First-principles data

## Mg₄STe₃ (R3m)
DFT (PBEsol) results
energy of formation: -0.93 eV/atom

## ZnGa₂ (Fm3̄m)
PET-OMat-S (machine-learned potential) results
energy of formation: 0.02 eV/atom

## Sc₂HfCu₂ (P3̄m1)
BLYP results
energy of formation: -0.07 eV/atom

## SrCuZn₂Sn (Imm2)
r2SCAN meta-GGA results
energy of formation: -0.28 eV/atom

## CAsO3 (R-3m)
rVV10 results
energy of formation: -1.04 eV/atom

## GeSi₈C (R3m)
PET-OMat-S (machine-learned potential) results
energy of formation: 0.20 eV/atom

## CaNbVO₆ (Cm)
DFT (PBEsol) results
energy of formation: -2.81 eV/atom

## LuPtGe₃ (I4mm)
DFT-LDA results
energy of formation: -0.48 eV/atom

## NaAgIn₂S₂Te₂ (C2)
rMS-RPBEl results
energy of formation: -0.50 eV/atom

## In2GaAlAs4 (R3m)
DFT-LDA results
remark: doubtful: it includes the strain energy of another functional's geometry
energy of formation: -0.28 eV/atom

## LuTi₂InC (P4/mmm)
DFT (PBEsol) results
energy of formation: -0.54 eV/atom

## MoNi₃ (P6₃/mmc)
r2SCAN meta-GGA results
energy of formation: 0.01 eV/atom

## Sn₅Ge₄Pb₃ (Cm)
r2SCAN+SOC results
remark: doubtful: it includes the strain energy of another functional's geometry
energy of formation: 0.16 eV/atom

## MgGa₂SiO₆ (I4/m)
r2SCAN meta-GGA results
energy of formation: -2.01 eV/atom

## Ga₇As₆Sb (I4̄m2)
DFT-LDA results
remark: doubtful: it includes the strain energy of another functional's geometry
energy of formation: -0.29 eV/atom

## SnSSe (P2₁/m)
r2SCAN meta-GGA results
remark: doubtful: it includes the strain energy of another functional's geometry
energy of formation: -0.47 eV/atom

## Sr3AsFBr2 (P4/mmm)
DFT-LDA results
remark: doubtful: it includes the strain energy of another functional's geometry
energy of formation: -2.20 eV/atom

## YLu₅Al₂O₂ (I4/mmm)
DFT (PBEsol) results
energy of formation: -1.37 eV/atom

## Ga₅P₃Sb₂ (I4̄m2)
r2SCAN meta-GGA results
energy of formation: -0.34 eV/atom

## CoNi3 (I4/mmm)
RPA@PBEsol results
remark: doubtful: it includes the strain energy of another functional's geometry
energy of formation: 0.00 eV/atom

## Ga₄AlN₂As₃ (R3m)
r2SCAN+SOC results
remark: doubtful: it includes the strain energy of another functional's geometry
energy of formation: -0.29 eV/atom

## cubic Ba₂BiTaO₆
BLYP results
remark: doubtful: it includes the strain energy of another functional's geometry
energy of formation: -2.66 eV/atom

## AgHg₂InSe₂S₂ (Cm)
DFT (PBEsol) results
energy of formation: -0.28 eV/atom

## VRh₂Ag (Ama2)
r2SCAN+D3(BJ)-ATM+SOC results
energy of formation: -0.05 eV/atom

## Zr₂TaN₃ (Immm)
DFT-LDA results
remark: doubtful: it includes the strain energy of another functional's geometry
energy of formation: -1.89 eV/atom

## Sn₃Ge₃S₃Te₂Se (Cm)
r2SCAN meta-GGA results
energy of formation: -0.23 eV/atom

## Ag₃Sn (P6₃/mmc)
DFT (PBEsol) results
energy of formation: -0.05 eV/atom
experiment: Ag3Sn (ε, Pmmn): formation enthalpy = -16.7 kJ/mol (298 K, nominal composition Ag0.744Sn0.256, tin solution calorimetry)

## CsKCa₂As₂ (P4mm)
DFT (PBEsol) results
energy of formation: -0.86 eV/atom

## Ti₃Se (R3̄c)
vdW-DF2 results
energy of formation: -0.11 eV/atom

## ScAl2B2N5 (Imm2)
HSE06 hybrid DFT results
energy of formation: -1.06 eV/atom

## Pb3MgS3Se (R3m)
DFT (PBEsol) results
energy of formation: -0.74 eV/atom

## NbPd₅Zn (P4/mmm)
r2SCAN meta-GGA results
energy of formation: -0.42 eV/atom